DFT results

## orthorhombic Nb-Mo-Ru-Co compound Nb3MoRu5Co3 [Pmm2], uniaxially strained by +2% along [001], zero transverse strain
MACE-MPA-0 (machine-learned potential) results
total energy per atom referenced to zero strain: 5.023 meV atom⁻¹
uniaxial tensile stress (negative in compression): 5.553 GPa

## cubic cesium tantalum bismuth sulfide Cs2TaBiS6 [Fm-3m]
DFT-r2SCAN results
D(E) averaged from about 0.2 eV below to about 0.2 eV above E_F: 0.768 states/eV per atom

## orthorhombic GeSi3 [Cmcm], [001] axis strained uniaxially by +1.5%
MACE-MPA-0 (machine-learned potential) results
V/N: 21 Å³/atom

## cubic nickel boride NiB [Pm-3m]
SevenNet-l3i5 (machine-learned potential) results
Hill shear modulus: 21.38 GPa
Young's modulus (Voigt–Reuss–Hill average): 62.91 GPa
C11: 370.0 GPa
C12: 361.5 GPa
C44: 52.57 GPa
ν (Hill average): 0.471

## cubic CsF3Pb, biaxial ε_∥ = -1.5%, (001) plane
DFT-PBEsol results
ρ: 6.089 g/cm3
average nearest-neighbor distance ⟨d_NN⟩: 2.572 Å
shortest F nearest-neighbour distance: 2.366 Å
longest F–neighbour distance in the first coordination sphere: 2.418 Å
out-of-plane strain ε_⊥ for the (001) orientation: 0.694 %
observed: unstrained CsF3Pb (Pm-3m): density 6 g/cm³

## rhombohedral yttrium aluminum oxide YAlO3 [R-3c]
DFT-PBEsol results
remark: doubtful: the cell is unstable against strain in DFT
C11: 126.0 GPa
C12: 422.4 GPa
C13: 95.65 GPa
C33: 371.2 GPa
C44: 107.4 GPa
Hill shear modulus: 118.2 GPa

## monoclinic Al3As2InP2 [Pm], biaxial ε_∥ = +0.8%, (001) plane
PBE+D3(BJ) results
m_h* (harmonic average over directions): 0.223 m0
total energy per atom referenced to zero strain: 1.421 meV atom⁻¹
average in-plane normal stress (+ tensile, − compressive): 1.244 GPa

## RuCo3NiSi10 [Cm], at 8 GPa
DFT-r2SCAN results
remark: doubtful: the cells may differ in a second way, such as a distortion that only some of them made, so their differences needn't come from the stated change
cell length a: 12.27 Å
b-axis length: 3.716 Å
unit-cell edge length c: 9.182 Å
average nearest-neighbor distance ⟨d_NN⟩: 2.258 Å
shortest Si nearest-neighbour distance: 2.221 Å
longest Si–neighbour distance in the first coordination sphere: 3.307 Å

## tetragonal As2Ga4NP [I-4], biaxial ε_∥ = -1%, (001) plane
DFT-PBEsol results
V/N: 18 Å³/atom

## monoclinic lanthanum lutetium aluminum oxide La2LuAlO6 [C2/m], [001] axis strained uniaxially by +1.6%
DFT-r2SCAN results
electron effective mass: 1.10 m0

## monoclinic C2Hf3N2Zr [Pm], [001] axis strained uniaxially by +1%
MACE-MPA-0 (machine-learned potential) results
total energy per atom referenced to zero strain: 1.637 meV atom⁻¹
uniaxial tensile stress (negative in compression): 4.311 GPa

## trigonal tungsten molybdenum telluride WMoTe4 [P-3m1], (0001) biaxial strain, ε_∥ = +1.5%, ε_⊥ = 0
rev-vdW-DF2 results
m_h* (harmonic average over directions): 1.401 m0
total energy per atom referenced to zero strain: 5.285 meV atom⁻¹
average in-plane normal stress (+ tensile, − compressive): 2.230 GPa